Crystal, Symmetry, Case, Functional, Remark, Result
NZr, Fm-3m, "interstitial He diffusion, at the highest saddle for diffusion in three dimensions, He next to 2 Zr and 2 N", r2SCAN, -, q_Bader(He) -0.11 e; helium atomic volume V from Bader partitioning 3.6 Å³
additional He atom in a-Ru50Ta50, -, "in one cell, at the most stable site, with nearby atoms Ta 1.98, Ta 2.13, Ta 2.56 Å away", r2SCAN, a learned potential made the glass, partial charge on helium from Bader analysis -0.14 e; approximate partial atomic volume of helium 5.9 Å³; max. host atom displacement (Ta moves most) 0.26 Å
RhSi, Pnma, "V_Rh–He complex, He next to 6 Si and 4 Rh", r2SCAN, -, q_Bader(He) -0.12 e; helium atomic volume V from Bader partitioning 5.2 Å³
amorphous SiOₓ with x = 1.75 (modelled as Si40O70), -, "one He atom, at one cell's lowest site, centred 3.13 Å from the nearest atom of the undisturbed glass, closest contact He to O 3.12 Å, at rest", r2SCAN+rVV10, the glass is a bond-switching model, Bader effective charge of helium -0.01 e; largest single-atom displacement of the glass network 0.01 Å; glass strain energy 0.00 eV
Rh, Fm-3m, "cleavage along a (111) plane decorated with He interstitials, 4.0 He per nm² or 1 per 4 primitive cells of the plane, neutral cell, cut between atomic planes 2.19 Å apart, with He on the relaxed surface after cleaving", r2SCAN, r2SCAN probably overstates the clean faces' magnetism; the guest has left the surface, q_Bader(He) 0.00 e
additional He atom in a-Ta36Si14N50, -, "in one cell, at the most stable site, with nearby atoms N 2.31, Ta 2.34, N 2.35, N 2.44, N 2.45, Ta 2.73 Å away", r2SCAN, "a most stable site has a host atom moved to another place, and a lower one may have been missed; a learned potential made the glass", partial charge on helium from Bader analysis -0.05 e; approximate partial atomic volume of helium 2.9 Å³; max. host atom displacement (N moves most) 1.66 Å